DFT results

A15 Nb₃Ge, +1.5% uniaxial strain along [001]; WC; D(E) averaged from about 0.2 eV below to about 0.2 eV above EF 1.324 states/eV per atom; uniaxial normal stress (compression negative) 2.579 GPa
IrSb₂ [Fm-3m, #225]; r2SCAN+rVV10; D(E) averaged from about 0.2 eV below to about 0.2 eV above EF 0.449 states/eV per atom; mean Fermi velocity ⟨vF⟩ 7.262 10⁵ m/s; ħω_p (directional average) 5.657 eV; direction-averaged ρλ 12.73 10⁻¹⁶ Ω m²
VFe3 [Pm-3m]; r2SCAN+SOC (remark: doubtful); D(E) averaged from about 0.2 eV below to about 0.2 eV above EF 0.955 states/eV per atom; largest on-site spin moment 2.374 μB; maximum absolute local orbital moment 0.070 μB
TiNbZn2 [P4/mmm], +1% uniaxial strain along [100]; HSE06 hybrid DFT; D(E) averaged from about 0.2 eV below to about 0.2 eV above EF 0.477 states/eV per atom; mean Fermi velocity ⟨vF⟩ 5.133 10⁵ m/s; energy difference ΔE with respect to the unstrained lattice 0.667 meV/atom; uniaxial normal stress (compression negative) 1.458 GPa
BaCu₂Ga [R-3m, #166]; HSE06 hybrid DFT; D(E) averaged from about 0.2 eV below to about 0.2 eV above EF 0.421 states/eV per atom; mean Fermi velocity ⟨vF⟩ 6.803 10⁵ m/s
CaCoGeSi2 [I4mm]; HSE06 hybrid DFT; D(E) averaged from about 0.2 eV below to about 0.2 eV above EF 0.256 states/eV per atom; modulus of rigidity (Hill average) 39.52 GPa; Hill-averaged Young's modulus 105.7 GPa; single-crystal elastic constant C11 141.0 GPa; single-crystal elastic constant C12 93.14 GPa; single-crystal elastic constant C13 78.33 GPa
FeZn [Pm-3m, #221]; GW (G₀W₀@PBEsol); D(E) averaged from about 0.2 eV below to about 0.2 eV above EF 0.999 states/eV per atom; spin polarization near the Fermi level -53.95 %
Cu4Si [I4/m], +0.75% uniaxial strain along [001]; optB88-vdW; D(E) averaged from about 0.2 eV below to about 0.2 eV above EF 0.266 states/eV per atom; energy difference ΔE with respect to the unstrained lattice 0.199 meV/atom; uniaxial normal stress (compression negative) 0.748 GPa